(100) tetragonal CaTi2Ir2 surface (space group I4/mmm, tetragonal), 4.2 Å thick by TASK → density of states within about 0.2 eV of the Fermi level 0.606 states/eV per atom